Formula, Space group, Functional, Shear modulus (Hill average) [GPa], Young's modulus (Hill average) [GPa], Elastic constant C11 [GPa], Elastic constant C12 [GPa], Elastic constant C13 [GPa], Elastic constant C33 [GPa]
tantalum niobium tungsten carbide (TaNbW2C3), R3m, PET-OMat-S (machine-learned potential), 104.0, 278.2, 462.3, 171.7, 217.9, 428.4